{"compound": "cyclo[CH(O)CHCHCHCHCH]* → C6H6* + O* on Ru(10-15)", "method": "optB88-vdW//rev-vdW-DF2", "remark": "the same calculation in rev-vdW-DF2 missed its lab check", "forward barrier Ea,fwd, referenced to the adsorbed reactant [eV]": 0.43}
{"compound": "the gas-phase dissociation Rh(CO)2(NO) → Rh(CO)2 + NO", "method": "ωB97M-V//ωB97X-D3(BJ)", "remark": "not checked against measurements; unsure, as CCSD(T) disagrees", "ΔE_diss(0 K) [eV]": 1.58}
{"compound": "GaN (P63mc) with O on 2.08% of the N sites (9.2×10²⁰ cm⁻³)", "system": "periodic array of neutral dopants, at the undoped r2SCAN lattice, no spin-orbit coupling", "method": "DFT-r2SCAN", "remark": "not checked against measurements", "EF − EC (rigid-band approximation, undoped host at the same electron concentration) [eV]": 1.173, "density of states at the Fermi energy for a rigid-band model of the pristine host with equal electron density [per eV per cm³]": 1.7e+21}
{"compound": "amorphous indium-gallium oxide (2:1 In:Ga)", "system": "O atom (bonded to 4 In at 2.08 to 2.32 Å), quenched structure 2, no defects", "method": "LAK on r2SCAN geometries", "remark": "such values missed their lab check; a learned potential made the glass", "¹⁷O QCC (C_Q) [MHz]": -1.86}